DFT results

Within G0W0+BSE, PF₃ in Ama2 is found to have a binding energy of the lowest zero-momentum exciton of 2.869 eV, an excitation energy of the lowest-lying bright excitonic state of 7.582 eV and an index of refraction n at a wavelength of 589 nm accounting for electron-hole attraction of 1.398.
KLiMnO₂ in C2/m (ferromagnetic) was studied in DFT (PBEsol), where its max. atomic spin moment ms equals 3.923 Bohr magnetons.
palmierite-type Ba3Nb2O8 in R-3m (+1% biaxial strain in the (0001) plane, other dimensions held) was studied in HSE06+BSE, where its binding energy of the lowest zero-momentum exciton equals 1.212 eV, its excitation energy of the lowest-lying bright excitonic state equals 5.032 eV and its index of refraction n at a wavelength of 589 nm accounting for electron-hole attraction equals 1.985.
ZrMnZn3Hg in R3m was studied in WC, where its near-Fermi-level density of states (DOS, window half-width ≈ 0.2 eV) equals 0.435 states/eV per atom, its spin polarisation near the Fermi level equals -39.28 % and its max. atomic spin moment ms equals 2.448 Bohr magnetons.
EuNiSnGe2 in I4mm (on the lattice of CaNiSnGe2) was studied in r2SCAN meta-GGA, where its net magnetization equals 1.37 μB per atom.
C16H4F6P2Se2 in P-1 was studied in r²SCAN+D3(BJ), where its ρ equals 2.315 g/cm^3, its average nearest-neighbour interatomic distance equals 1.347 Å, its unit-cell parameter a equals 3.888 Å, its b-axis lattice constant equals 6.149 Å, its unit-cell edge length c equals 16.18 Å and its ⟨d⟩ from the Se site to its 2 NNs equals 1.871 Å.
Within revM11, K3TaSeTe3 in R3m (-1% uniaxial strain along [0001]) is found to have a calculated energy band gap of 6.29 eV.
rock-salt SnTe (+1.5% uniaxial deformation along [111], cell otherwise fixed) was studied in r2SCAN meta-GGA, where its median energy of optical transitions equals 1.483 eV, its strain-induced change in total energy equals 1.521 meV per atom and its axial stress under uniaxial loading (tensile positive) equals 1.013 GPa.
Within DFT (PBEsol), FeNi₂S₄ in C2/m is found to have a ρ of 5.385 g/cm^3, an average nearest-neighbour interatomic distance of 2.228 Å, a unit-cell parameter a of 10.99 Å, a b-axis lattice constant of 3.357 Å, a unit-cell edge length c of 5.691 Å and a cell angle beta (conventional cell) of 117.7 degrees. In experiments on FeNi2S4 (violarite, spinel type, Fd-3m), the density is 4.725 g/cm³ (298 K, X-ray diffraction).
Within OFR2, ScPt₃Ge in P4mm is found to have a near-Fermi-level density of states (DOS, window half-width ≈ 0.2 eV) of 0.372 states/eV per atom.
Ba₃HfZr₂As₆ in C2/m (keeping the Ba₃HfZr₂P₆ lattice) was studied in r2SCAN meta-GGA, where its bulk modulus B equals 92 GPa.
Fe₃Co₂Al₃ in R3m was studied in BEEF-vdW, where its net magnetization equals 0.44 μB per atom.
Within HSE06 hybrid DFT, CsPrS₂ in R3̄m (pressurized to 1 GPa) is found to have a calculated energy band gap of 0.00 eV.
Within r2SCAN meta-GGA, KBi₂NbO₆ in R3 is found to have a ρ of 6.763 g/cm^3, an average nearest-neighbour interatomic distance of 2.121 Å, a unit-cell parameter a of 5.979 Å, a unit-cell edge length c of 15.37 Å and a ⟨d⟩ from the Bi site to its 6 NNs of 2.392 Å.
Within BLYP, C15 CaPt₂ in Fd3̄m is found to have a lowest optical-branch frequency at the BZ center (negative for an imaginary mode) of 63.92 1/cm.
Within HSE06+D3(BJ), Ga₂STe₂ in C2/m is found to have a calculated energy band gap of 1.60 eV.